| crystal | case | method | remark | initial-state oxygen 1s core-electron binding energy minus its mean value in the film without defects [eV] | O 1s BE shift (initial state only, same atom, defective minus pristine) [eV] |
|---|---|---|---|---|---|
| amorphous gallium zinc oxide with an atomic Ga:Zn ratio of 1:1 | O atom (bonded to 2 Ga and 1 Zn; 3.23 Å from the defect) at an O vacancy (charge +2; the missing O was bonded to 2 Ga and 1 Zn; nearest metals Ga at 3.0 Å, Zn at 3.0 Å, Ga at 3.0 Å, Ga at 3.0 Å and Ga at 3.7 Å) | r2SCAN meta-GGA | not checked against measurements; a learned potential made the glass; includes a lasting rearrangement of the glass; without the cell's charged background, about 0.2 eV higher per unit of positive charge; with the core hole its sign may differ | 0.17 | 0.31 |
| amorphous gallium zinc oxide with an atomic Ga:Zn ratio of 2:1 | O atom (bonded to 2 Ga and 1 Zn; 3.19 Å from the defect) at an O vacancy (charge +2; the missing O was bonded to 3 Ga; nearest metals Ga at 1.9 Å, Ga at 1.9 Å, Ga at 2.1 Å, Ga at 3.2 Å and Zn at 3.5 Å) | r2SCAN meta-GGA | not checked against measurements; a learned potential made the glass; includes a lasting rearrangement of the glass; without the cell's charged background, about 0.2 eV higher per unit of positive charge; with the core hole its sign may differ | -0.15 | -0.25 |
| amorphous gallium zinc oxide with an atomic Ga:Zn ratio of 1:2 | O atom (bonded to 2 Ga and 1 Zn; 2.29 Å from the defect) at an O vacancy (charge +2; the missing O was bonded to 3 Zn; nearest metals Zn at 1.8 Å, Zn at 1.9 Å, Ga at 3.0 Å, Ga at 3.1 Å and Ga at 3.2 Å) | r2SCAN meta-GGA | not checked against measurements; a learned potential made the glass; includes a lasting rearrangement of the glass; without the cell's charged background, about 0.2 eV higher per unit of positive charge; with the core hole its sign may differ | 0.64 | 0.44 |
| amorphous Ga-Zn oxide (Ga:Zn = 1:5) | O atom (bonded to 4 Zn; 3.99 Å from the defect) at an O vacancy (charge +2; the missing O was bonded to 2 Ga and 1 Zn; nearest metals Ga at 1.9 Å, Zn at 2.2 Å, Zn at 3.3 Å, Zn at 3.5 Å and Zn at 3.5 Å) | r2SCAN meta-GGA | not checked against measurements; a learned potential made the glass; includes a lasting rearrangement of the glass; without the cell's charged background, about 0.2 eV higher per unit of positive charge; with the core hole its sign may differ | 0.00 | 0.05 |
| amorphous phase of In-Ga-Zn-O with 1:3:2 cation stoichiometry | O atom (bonded to 1 Ga and 2 Zn; 3.98 Å from the defect) at an O vacancy holding one H (charge -1; as H on metal; the missing O was bonded to 2 Ga and 1 Zn; nearest metals Ga at 1.5 Å, Ga at 1.6 Å, Zn at 2.0 Å, Ga at 3.5 Å and Zn at 3.5 Å) | r2SCAN meta-GGA | not checked against measurements; a learned potential made the glass; metals trap two of the electrons, and in HSE06 such forms are almost never as stable as charge +1; without the cell's charged background, about 0.2 eV higher per unit of positive charge; with the core hole its sign may differ | 0.27 | -0.02 |
| amorphous In-Ga-Zn oxide (In:Ga:Zn = 3:1:1) | O atom (bonded to 3 In; 3.69 Å from the defect) at an O vacancy (charge 0; the missing O was bonded to 2 In and 2 Zn; nearest metals Zn at 1.5 Å, In at 1.9 Å, In at 2.3 Å, Zn at 2.3 Å and Zn at 3.5 Å) | r2SCAN meta-GGA | not checked against measurements; a learned potential made the glass; it may ionize in a larger cell; with the core hole its sign may differ | -0.15 | -0.09 |
| amorphous indium gallium oxide with an atomic In:Ga ratio of 1:5 | O atom (bonded to 3 Ga; 2.71 Å from the defect) at interstitial H (charge -1; as H on metal; nearest metals Ga at 1.6 Å, In at 2.1 Å, Ga at 3.0 Å, Ga at 3.0 Å and Ga at 3.3 Å) | r2SCAN meta-GGA | not checked against measurements; a learned potential made the glass; usually not the lowest form at this charge; without the cell's charged background, about 0.2 eV higher per unit of positive charge; with the core hole its sign may differ | -0.53 | 0.01 |
| amorphous In-Ga-Zn oxide (In:Ga:Zn = 3:2:1) | O atom (bonded to 2 In, 1 Ga and 1 Zn; 2.95 Å from the defect) at an O vacancy holding one H (charge -1; as H on metal; the missing O was bonded to 2 In and 1 Ga; nearest metals Ga at 1.9 Å, In at 2.3 Å, In at 2.3 Å, In at 3.3 Å and In at 3.5 Å) | r2SCAN meta-GGA | not checked against measurements; a learned potential made the glass; it may ionize in a larger cell; metals trap two of the electrons, and in HSE06 such forms are almost never as stable as charge +1; without the cell's charged background, about 0.2 eV higher per unit of positive charge; with the core hole its sign may differ | 0.20 | 0.08 |